First-principles data

Q: What does CCSD(T) at the basis limit give for the H3Si-OCF3 molecule?
A: The Si-O bond energy is 5.432 eV, the reaction energy with an F atom is -1.099 eV and the reaction energy with a CF radical is -2.351 eV.

Q: What does BEEF-vdW (VASP, free layers: 2, k points: 12, layers: 4, spin orbit: False) give for oxygen on Mo_ML/Re(0001)?
A: The O adsorption energy at 1/4 ML is -4.15 eV and the upright O vibration at 1/4 ML is 504 cm⁻¹.

Task: estimate the DFT-HSE06 result for Si hopping along O-Ir(for Si⁴⁺)-O at a Si(110)/SiO2 interface, model D (around 29: Si-O-Si 158° and 144°).
Answer: formation energy relative to the atom in crystalline Si -0.55 eV and energy change in the hop -0.930 eV

Task: estimate the HSE06 (VASP, on a learned potential's structure, coarse mesh) result for a Σ5(210) grain boundary in iridium with phosphorus segregated to interstitial site 1.
Answer: segregation energy per defect -2.65 eV

Q: What does r²SCAN (our DFT code, mesh ang: 45) give for the Si-doped Co Σ27(115) grain boundary (compact substitutional site)?
A: The segregation energy per defect is -0.3 eV and the boundary energy is 0.92 J/m².

Task: estimate the DFT-r2SCAN result for a Σ = 9 (221) CSL boundary in cobalt containing an interstitial S atom at site 1 and F in place of the tightly packed host atom (cell enlarged 2-fold).
Answer: segregation energy per defect -1.27 eV, boundary energy 0.18 J/m², excess volume 0.896 Å and specific resistance 1.104 fΩ m²

Q: What does r²SCAN (VASP) give for O2 on +2%-strained Pt(111) at an oxygen coverage of 1/2 ML?
A: The O2 dissociation barrier is 1.3 eV, the O2 dissociative adsorption energy is -0.52 eV and the work function before O2 arrives is 6.08 eV.

Task: estimate the CCSD(T) at the basis limit result for the insertion of AlH into the H3Si–NHSiH3 bond.
Answer: binding energy of the complex 41.79 kJ/mol, insertion barrier 38.13 kJ/mol and reaction energy -168.43 kJ/mol

Q: What does r²SCAN (VASP, relaxed, k points: 4) give for As substituting for Si on the film side of the interface between Si and amorphous Ti0.50Si0.50 (sample 6, site 10, coordinated by 4 Ti and 4 Si)?
A: The segregation energy from the bulk is -0.43 eV, the shift of the electron barrier is -0.01 eV and the volume added by the dopant is 2.31 Å³.

Task: estimate the PET-MAD (a learned potential) result for the (134) Σ13 coincidence-site-lattice boundary of tungsten with an interstitial hydrogen atom in hole 2.
Answer: segregation energy per defect -1.07 eV, boundary energy 1.63 J/m² and excess volume 0.339 Å

Task: estimate the DFT-r2SCAN result for Ga for Si in plane 2 (site 2, with 1 Ti and 4 Si as neighbours) at a contact of amorphous Ti0.50Si0.50 on Si, sample 7.
Answer: volume added by the dopant -1.24 Å³, energy left once the dopant is taken out 0.0011 eV and volume change left once the dopant is taken out, in size 0.18 Å³

Q: What does r²SCAN (our DFT code, on a learned potential's structure, mesh ang: 45) give for the Rh Σ11(332) grain boundary (structure 2) with C at interstitial site 1, H at interstitial site 2, substitutional S at the loose site and substitutional C at the tight site?
A: The segregation energy per defect is -0.3 eV and the boundary energy is 0.89 J/m².

Q: What does r²SCAN (our DFT code, on VASP's structure, k points: 4) give for Ga for Si in plane 1 (site 1, with 2 Ge and 2 Si as neighbours) at a contact of amorphous Ti0.50(Si,Ge)0.50 on Si0.5Ge0.5, sample 13?
A: The segregation energy from the bulk is -0.25 eV and the shift of the electron barrier is 0.07 eV.

Q: What does DFT-r2SCAN give for a (11-22) GB in ruthenium decorated with O in void 1 and missing both its loosely packed and its tightly packed Ru atom?
A: The segregation energy per defect is -1.29 eV and the excess volume is 1.15 Å.

Task: estimate the r²SCAN (our DFT code, free layers: 2, k points: 12, layers: 4) result for oxygen on Rh_ML/Ir(111).
Answer: O adsorption energy from 1/2 to 1 ML -1.03 eV

Q: What does HSE06 (VASP, on relaxed structures, arrangements: 3, hybrid on mesh: True) give for Si migration along Si³⁺–O–C (C replacing Si⁴⁺) at the Si(110)/SiO2 interface under +4.0% strain (model D, crossing 32, ∠Si–O–Si = 178°)?
A: The formation energy relative to the atom in crystalline Si is 2.49 eV.